| Crystal | Symmetry | Case | Functional | Remark | Result |
|---|---|---|---|---|---|
| amorphous In-Ga mixed oxide with a molar In-to-Ga ratio of 3:1 | - | O atom (bonded to 2 In and 2 Ga at 1.93 to 2.24 Å), defect-free, quenched sample 7 | HSE06 on r2SCAN geometries | such values missed their lab check; a learned potential made the glass | quadrupole coupling C_Q of ¹⁷O 2.07 MHz |
| Al8Mo3 | No. 12 | carbon–vacancy defect pair (C_i–V_Al), vacancy on the 4i Al site whose nearest neighbor is Al at 2.65 Å, cell with β = 101° | LAK + defect scattering theory | not checked against measurements; only the initial slope, as a whole at.% may add far less; may not be converged with the cell's size | residual resistivity in the dilute limit (averaged over directions) 1340 μΩ cm per at.% |
| interstitial H in the Al2O3/Ge(001) interface region | - | 0.9 Å into the amorphous Al2O3 from interface 1, the upper (001) face of Ge against Al2O3, bonded to 1 O at charge +1, bonded to 1 O at charge -1 | HISS | one site in one model; shallow levels aren't counted; includes a wider rearrangement of the stack; the H stays a proton, with its electrons on the stack's own atoms | stable charge with the Fermi level at the VBM of Ge 1 e; stable charge with the Fermi level at the CBM of Ge -1 e |
| amorphous Al2O3 on amorphous InGaZnO4 | - | Al atom (bonded to 3 O at 1.73 to 1.74 Å and 1 Cl at 2.18 Å; bonded to the added Cl; 3.9 Å into the amorphous Al2O3 from the interface) at an O vacancy with added Cl (charge +1; 2.1 Å into the amorphous Al2O3 from the interface) in a stack | r2SCAN ΔSCF on HSE06 geometries | atoms' shifts narrowly missed their lab check; one small model of the interface; includes a wider rearrangement of the stack; the frozen core made Al's shifts 12% off in test molecules | core-level Al 2p binding-energy shift (relative to the mean line inside the amorphous Al2O3 without the defect) 0.30 eV |
| theta-Al2O3 | No. 12 | vacancy–hydrogen defect pair (V_O–H_i), charge 0, spin 1/2, on the O site with 3 Al at a mean 1.79 Å, about Cs symmetry, nucleus: H with 3 Al at 1.72 to 1.93 Å, part of the defect, 1.91 Å from the atom with the most spin | DD-PBE0 on HSE06 geometries | this charge is never the stable one | isotropic ¹H hyperfine coupling a 141 MHz; axial ¹H hyperfine coupling b (A∥ = a + 2b) 18.6 MHz; net spin on the atom (in its Voronoi cell) 0.194 electrons |
| amorphous In-Zn mixed oxide with a molar In-to-Zn ratio of 1:2 | - | O atom (bonded to 1 In and 3 Zn; 3.75 Å from the defect) at an O vacancy (charge +2; the missing O was bonded to 1 In and 3 Zn; nearest metals Zn at 2.5 Å, In at 2.8 Å, Zn at 2.9 Å, Zn at 3.0 Å and Zn at 3.1 Å) | r2SCAN meta-GGA | such values missed their lab check; a learned potential made the glass | quadrupole coupling C_Q of ¹⁷O -1.99 MHz; field-gradient asymmetry η 0.33 |
| amorphous Ga2O3 (a-Ga2O3) | - | Ga atom (with a share of the trapped electrons; neighbours O at 1.92, 1.97 and 2.11 Å; nearest metal Ga at 2.85 Å; 3.16 Å from the defect) at interstitial H (charge -1; as a hydroxyl; nearest metals Ga at 2.5 Å, Ga at 2.5 Å, Ga at 2.7 Å, Ga at 3.2 Å and Ga at 3.2 Å) | r2SCAN ΔSCF | not checked against measurements; a learned potential made the glass; metals trap two of the electrons; without the cell's charged background, about 0.2 eV higher per unit of positive charge | core-level Ga 2p binding-energy shift (relative to its element's mean in the defect-free film) -1.08 eV |
| bare Al(111) | - | ordered monolayer of the carboxylic acid C7H6O2 (R-COOH → RCOO* + ½ H2, R = phenyl), 4.15 molecules per nm², 2 per cell | rev-vdW-DF2 | this kind of calculation missed its lab check; such changes were mostly too negative; a thicker slab binds a little more weakly | change in work function on coating -1.55 eV |
| NbC | No. 225 | fluorine interstitial (F_i), F takes a site of C and pushes that atom out, under 1 bar of F2, if no compound forms | r2SCAN+rVV10 on rescaled r2SCAN geometries | not checked against measurements; the defect's cell may have distorted, which slightly raises its energy | log10 of the solubility in F atoms per host atom (100 °C) -20.2; log10 of the solubility in F atoms per host atom (400 °C) -12.4; log10 of the solubility in F atoms per host atom (800 °C) -8.7 |
| bare GaN(10-10) | - | band of the rock of CH3 bonded to N (the 2nd highest in wavenumber of 3 such; one mode per cell) at the reacting site after the step SiMe3(NMe2) → SiMe3* + NMe2*, 1.0 nm² cell | DFT (PBEsol) | not checked against measurements; the product may have lower forms; rough, from few k-points | infrared intensity (per cell, summed over both in-plane directions) 0.1 km/mol |
| first reaction intermediate formed when H3PO4 breaks the Ta-O bond of TaO(OH)2-OTaO(OH)2 (a model cluster for Ta2O5) in water | - | 1 further explicit water, etchant at 1 mol/L, a path on which the metal first binds the new group; at this point: with the bond whole and a new group other than water on the metal | B3LYP-D4/C-PCM | - | Ta-O distance (bond to the leaving group) 1.997 Å |
| Li+Hf co-substituted GaN in the zinc blende structure (cation site fractions: Li 8.33%, Hf 16.7%) | - | stress-free, one quasi-random Ga36Hf8Li4N48 cell | DFT (PBEsol) | not checked against measurements | lattice constant a 4.577 Å |
| Ni (111) surface, no adsorbates | - | etch step HCl(g) → Cl (on 3 Ni) + H (on 3 Ni) (HCl breaking its H-Cl bond), 0.83 nm² cell | rev-vdW-DF2//r2SCAN+rVV10 | not checked against measurements | reaction energy (from the separated reactants to the product) -1.76 eV |
| dissociation of adsorbed Co(CO)3(NO) into adsorbed Co(CO)2(NO) and CO on mixed Al/Co-terminated CoAl(110) precovered with 14.3 aluminum atoms per nm² | - | 0.91 nm² cell | optB88-vdW//rev-vdW-DF2 | the same calculation in rev-vdW-DF2 missed its lab check on clean surfaces' barriers; the surface itself rearranges; only an estimate, as no saddle converged | energy of the transition state relative to the gas-phase reactant -2.79 eV; energy of the transition state less that on the clean surface, both relative to the gas -0.13 eV |
| β-Ga2O3 (C2/m) with 4.17% V occupancy of the Ga sublattice (N_V = 1.6×10²¹ cm⁻³) | - | periodic array of neutral dopants, site beside 6 O, at the undoped r2SCAN lattice, site symmetry m, no spin-orbit coupling | r2SCAN meta-GGA | not checked against measurements | theoretical mean energy of the lowest majority-spin impurity band in the gap (above the valence band edge) 2.03 eV; theoretical bottom of the lowest majority-spin impurity band in the gap (above the valence band edge) 2.01 eV; theoretical top of the lowest majority-spin impurity band in the gap (above the valence band edge) 2.05 eV; filling of the lowest majority-spin impurity band in the gap 100 %; share on V of the lowest majority-spin impurity band in the gap 87 %; share on V's neighbors of the lowest majority-spin impurity band in the gap 7 % |
| gaseous RhOI2 | - | name: diiodooxorhodium | CCSD(T)//ωB97X-D3(BJ) | not checked against measurements; this method's vertical and adiabatic electronic energies are in an impossible order, so at least one is poor | vertical ionization energy 9.06 eV; adiabatic ionization energy (the cation is rearranged) 9.53 eV |
| the gas-phase ligand exchange Pt(CH3)2(cod) + SiCl4 → Pt(CH3)(cod)Cl + SiCl3CH3 | - | cod: 1,5-cyclooctadiene | ωB97X-D3(BJ) | - | Pt-C distance (reacting bond in the first reactant) 2.06 Å; Pt-C Mayer bond order (reacting bond in the first reactant) 0.93; Hirshfeld charge on the Pt in the first reactant 0.36 e; Si-Cl distance (reacting bond in the second reactant) 2.02 Å; Si-Cl Mayer bond order (reacting bond in the second reactant) 1.25; Hirshfeld charge on the Si in the second reactant 0.34 e |
| rearranged form of bare β-Si3N4(0001) | - | one impact of a neutral 25 eV Ne atom, incident along the normal, aimed at a point 0.1 Å from the highest Si atom, on a line that passes 0.10 Å from Si 0.6 Å below the top and 1.66 Å from N at the top, slab at 0 K, at the moment of the greatest force on the projectile | r2SCAN meta-GGA | not checked against measurements; one trajectory, not a mean | potential energy (relative to the slab at rest and the projectile far away) 16.62 eV |
| 4H-SiC | - | sulfur–fluorine defect pair (S_C–F_i), in its lowest form at each charge | DD-r2SCAN | not checked against measurements | transition level above valence band (+1/0) 2.91 eV; pressure coefficient of the transition level's height above the valence band (+1/0) 2 meV/GPa; pressure coefficient of the transition level's depth below the conduction band (+1/0) 1 meV/GPa |
| reaction Rh(C2H4)2(Cp)* → Rh(cyclo[CCHCHCHCH])(C2H4)2* + H* on Rh(211) precovered with 7.3 CO per nm² | - | 1.78 nm² cell | RPBE//rev-vdW-DF2 | the clean surface was searched harder than the layer; the clean surface's value is doubtful | energy of the transition state less that on the clean surface, both relative to the gas 2.81 eV |
| amorphous Ga-Zn mixed oxide with a molar Ga-to-Zn ratio of 5:1 | - | O atom (bonded to 3 Ga; 2.27 Å from the defect) at an O vacancy (charge 0; the missing O was bonded to 3 Ga; nearest metals Ga at 1.5 Å, Ga at 1.5 Å, Ga at 2.4 Å, Ga at 2.9 Å and Ga at 3.3 Å) | r2SCAN meta-GGA | not checked against measurements; a learned potential made the glass; with the core hole its sign may differ | initial-state O 1s binding-energy shift (relative to its element's mean in the defect-free film) -0.16 eV; initial-state O 1s binding-energy shift (relative to the same atom without the defect) -0.12 eV |
| LiF(100) | - | ligand transfer F* + BCl3 → Cl* + BFCl2, which hands Cl to a top Li atom (originally bonded to 5 F), 1.18 nm² cell | RPBE//r2SCAN+rVV10 | r2SCAN+rVV10 missed its lab check on barriers; a lower path may exist; a more strongly bound state lies off this path; the saddle may be that of another motion | overall barrier (largest rise from any state to a later one, desorption included) 0.42 eV |
| aqueous Si-OH at a bridgehead of the cage Si(OSiH2O)3SiH | - | before any attack on the bond shown by the dash | ωB97M-V/SMD//B3LYP-D4 | - | Si-O Wiberg bond order (bond to the leaving group) 0.79; intrinsic atomic orbital charge on the central Si 1.95 e; intrinsic atomic orbital charge on the leaving O -0.90 e; HOMO energy -10.723 eV; LUMO energy (may be a diffuse state) 0.723 eV |
| reaction 5 MoCl4(g) + 29/3 SiH3CH3(g) → Mo5Si3(s) + 20/3 SiHCl3(g) + 67/6 H2(g) + 29/3 CH3(g) | - | - | rev-vdW-DF2 | this method missed its lab check, putting depositions too far uphill | electronic reaction energy 3.98 eV; reaction free energy with each gas at 1 bar (200 °C) -4.12 eV; reaction free energy with each gas at 1 bar (300 °C) -5.53 eV; reaction free energy with each gas at 1 bar (400 °C) -6.96 eV |